Calculated properties

compound; space group; method; E_form [eV/atom]
CuNbSbSi; #63; r²SCAN+rVV10; -0.35
AuBaInO4; #12; DFT (r2SCAN); -1.60
Cr7N; C2/m; DFT (r2SCAN); -0.10
N4Nb3Ta; #187; DFT (r2SCAN); -1.34
FeSi2Zr2; #127; DFT (r2SCAN); -0.75
Ni6SiTi; #225; DFT (r2SCAN); -0.40
TmMnC; P42/mmc; DFT (r2SCAN); -0.38
InNi2Rh; #216; DFT (r2SCAN); -0.06
AlBi2O5; #1; r²SCAN+rVV10; -1.87
AlLiO8Se2; #5; DFT (r2SCAN); -1.41
CaFeO4V; #14; r²SCAN+U; -2.50
FeLi2O6P; #11; r²SCAN+U; -2.06
Cu4Nb; #87; DFT (r2SCAN); 0.12
CoPo2; #164; r²SCAN+rVV10; 0.05
NiO7W2; #2; r²SCAN+U+rVV10; -2.02
B3H11Li2; #65; DFT (r2SCAN); -0.27